Relaxed structures from a DFT study of Ti at the Σ3 (111)[1-10] symmetric tilt grain boundary (coherent twin) in fcc Al

They can include metastable forms and reference structures, such as a clean host or a free molecule. Learned potentials proposed many of the starting structures, and made any amorphous part.

A bicrystal and its third vector (Al143Ti), relaxed in r2SCAN:
144
Lattice="8.4739 4.8924 0 -8.4739 4.8924 0 -0.0001 0 27.7725" pbc="T T T"
Al -2.112 1.227 0.003
Al 0.71 1.229 0.003
Al -6.349 3.67 0.003
Al -3.525 3.67 0.003
Al -0.698 3.672 0.003
Al 2.122 3.674 0.003
Al 4.952 3.674 0.003
Al -4.937 6.12 0.003
Al -2.109 6.121 0.003
Al 0.713 6.12 0.003
Al 3.538 6.121 0.003
Al -0.701 8.565 0.003
Al -0.699 0.412 2.325
Al -4.936 2.858 2.326
Al -2.112 2.858 2.325
Al 0.713 2.858 2.326
Al 3.537 2.859 2.323
Al -6.35 5.303 2.323
Al -3.523 5.303 2.323
Al -0.7 5.304 2.325
Al 2.125 5.304 2.325
Al 4.95 5.304 2.325
Al -2.112 7.75 2.326
Al 0.713 7.75 2.325
Al -3.523 2.043 4.63
Al -0.7 2.042 4.63
Al 2.125 2.042 4.633
Al -7.764 4.487 4.629
Al -4.936 4.489 4.633
Al -2.109 4.487 4.629
Al 0.714 4.489 4.63
Al 3.538 4.492 4.629
Al 6.362 4.489 4.63
Al -3.524 6.935 4.633
Al -0.699 6.934 4.63
Al 2.124 6.935 4.63
Al -2.111 1.227 6.938
Al 0.712 1.226 6.943
Al -6.35 3.673 6.943
Al -3.522 3.673 6.943
Al -0.696 3.672 6.942
Al 2.127 3.675 6.943
Al 4.949 3.675 6.943
Al -2.11 6.118 6.943
Al 0.713 6.12 6.938
Al 3.538 6.123 6.942
Al -0.702 8.564 6.942
Al -4.936 6.12 6.957
Al -4.936 2.868 9.25
Al -2.1 2.855 9.251
Al 0.722 2.854 9.25
Al 3.538 2.866 9.269
Al -6.355 5.301 9.269
Al -3.517 5.301 9.269
Al -0.691 5.297 9.251
Al 2.128 5.315 9.251
Al 4.948 5.315 9.251
Al 7.767 5.297 9.251
Al -2.119 7.746 9.25
Al 0.703 7.747 9.251
Al -0.683 2.028 11.564
Al 2.133 2.039 11.586
Al -3.518 2.064 11.564
Al -4.935 4.497 11.586
Al -2.079 4.471 11.555
Al 0.735 4.483 11.564
Al 3.538 4.526 11.555
Al 6.342 4.483 11.564
Al -3.53 6.932 11.586
Al -0.714 6.92 11.564
Al 2.121 6.957 11.564
Al 0.682 9.363 11.555
Al -2.111 1.228 13.889
Al 0.725 1.219 13.89
Al -6.35 3.688 13.89
Al -3.521 3.688 13.89
Al -0.703 3.676 13.89
Al 2.14 3.668 13.89
Al 4.937 3.669 13.89
Ti -4.935 6.12 13.889
Al -2.122 6.111 13.89
Al 0.714 6.12 13.889
Al 3.538 6.115 13.89
Al -0.694 8.569 13.889
Al -0.683 2.028 16.215
Al 2.133 2.039 16.193
Al -3.518 2.064 16.215
Al -4.936 4.497 16.193
Al -2.079 4.471 16.224
Al 0.735 4.483 16.215
Al 3.538 4.526 16.224
Al 6.342 4.483 16.215
Al -3.53 6.932 16.193
Al -0.715 6.92 16.215
Al 2.121 6.957 16.215
Al 0.682 9.363 16.224
Al -4.936 2.868 18.528
Al -2.1 2.855 18.527
Al 0.722 2.854 18.528
Al 3.538 2.866 18.51
Al -6.355 5.301 18.51
Al -3.517 5.301 18.51
Al -0.691 5.297 18.528
Al 2.128 5.315 18.527
Al 4.948 5.315 18.528
Al 7.767 5.297 18.528
Al -2.119 7.746 18.528
Al 0.703 7.747 18.528
Al -2.111 1.227 20.84
Al 0.712 1.225 20.835
Al -6.35 3.673 20.835
Al -3.522 3.673 20.835
Al -0.696 3.672 20.837
Al 2.126 3.675 20.835
Al 4.949 3.675 20.835
Al -4.936 6.12 20.822
Al -2.11 6.118 20.835
Al 0.713 6.12 20.84
Al 3.538 6.123 20.837
Al -0.702 8.564 20.837
Al -3.523 2.043 23.148
Al -0.7 2.042 23.148
Al 2.125 2.042 23.145
Al -7.764 4.487 23.149
Al -4.936 4.489 23.145
Al -2.109 4.487 23.149
Al 0.714 4.489 23.148
Al 3.538 4.492 23.149
Al 6.362 4.489 23.148
Al -3.524 6.935 23.145
Al -0.699 6.934 23.148
Al 2.124 6.935 23.148
Al -0.699 0.412 25.454
Al -4.937 2.858 25.452
Al -2.112 2.858 25.453
Al 0.712 2.858 25.452
Al 3.537 2.859 25.455
Al -6.35 5.303 25.455
Al -3.523 5.303 25.455
Al -0.7 5.304 25.454
Al 2.125 5.304 25.454
Al 4.95 5.304 25.454
Al -2.112 7.75 25.452
Al 0.713 7.75 25.453

A bicrystal and its third vector (Al59Ti), relaxed in r2SCAN:
60
Lattice="4.237 2.4462 0 -5.6493 4.8924 0 0 0 27.7285" pbc="T T T"
Al 0.703 1.222 0.001
Al -3.532 3.665 0.001
Al -0.711 3.672 0.001
Al 2.115 3.671 0.001
Al -2.12 6.114 0.001
Al -2.116 2.857 2.323
Al 0.707 2.858 2.319
Al 3.53 2.855 2.322
Al -3.528 5.301 2.319
Al -0.703 5.303 2.323
Al -0.703 2.043 4.624
Al 2.125 2.044 4.625
Al -4.938 4.487 4.624
Al -2.11 4.491 4.623
Al 0.714 4.491 4.623
Al 0.709 1.226 6.945
Al -3.522 3.673 6.937
Al -0.7 3.676 6.937
Al 2.123 3.673 6.937
Al -2.114 6.119 6.937
Al -2.098 2.862 9.235
Al 0.71 2.861 9.25
Al -3.523 5.301 9.25
Al -0.69 5.316 9.235
Al 3.528 2.854 9.254
Al -2.089 4.496 11.535
Al 0.73 4.507 11.535
Al -0.708 2.035 11.568
Al 2.093 2.025 11.562
Al -4.948 4.486 11.568
Ti 0.685 1.212 13.865
Al 2.12 3.623 13.865
Al -3.538 3.693 13.865
Al -0.691 3.653 13.865
Al -2.159 6.142 13.865
Al -0.708 2.035 16.163
Al 2.093 2.025 16.169
Al -4.948 4.486 16.163
Al -2.089 4.496 16.196
Al 0.73 4.507 16.196
Al -2.098 2.862 18.496
Al 0.71 2.861 18.481
Al 3.528 2.854 18.477
Al -3.523 5.301 18.481
Al -0.69 5.316 18.496
Al 0.709 1.226 20.786
Al -3.522 3.673 20.794
Al -0.7 3.676 20.794
Al 2.123 3.673 20.794
Al -2.114 6.119 20.794
Al -0.703 2.043 23.107
Al 2.125 2.044 23.106
Al -4.938 4.487 23.107
Al -2.11 4.491 23.108
Al 0.714 4.491 23.108
Al -2.116 2.857 25.408
Al 0.707 2.857 25.412
Al 3.53 2.855 25.409
Al -3.528 5.301 25.412
Al -0.703 5.303 25.408

A bicrystal and its third vector (Al23Ti), relaxed in r2SCAN:
24
Lattice="2.8246 0 -0.0002 0 4.8924 0.0001 -0.0019 0.0008 27.733" pbc="T T T"
Al 0.712 1.251 0.003
Al 2.124 3.688 0.003
Al 2.123 0.426 2.32
Al 0.711 2.874 2.328
Al 2.123 2.049 4.626
Al 0.71 4.499 4.626
Al 2.122 3.678 6.944
Al 0.71 1.238 6.953
Al 2.122 0.406 9.249
Al 0.71 2.859 9.247
Al 2.122 2.026 11.576
Al 0.709 4.491 11.558
Ti 0.709 1.189 13.869
Al 2.121 3.66 13.87
Al 2.122 2.025 16.162
Al 0.709 4.491 16.181
Al 2.122 0.405 18.489
Al 0.709 2.859 18.491
Al 0.709 1.238 20.786
Al 2.121 3.677 20.794
Al 2.122 2.049 23.113
Al 0.709 4.499 23.112
Al 2.122 0.426 25.418
Al 0.71 2.874 25.411
